DFT results

non-polar orthorhombic (Pbcn) HfO2 with N on 3.12% of the anion sites and compensating vacancies on 1.56% of the O sites, clamped to the polar phase's (111) plane at +2% biaxial strain, in its own lowest orientation, Hf32O61N2 cell | HSE06 on r²SCAN+rVV10 geometries (remark: not checked against measurements) | energy above the polar Pca2_1 film: 21.2 meV per formula unit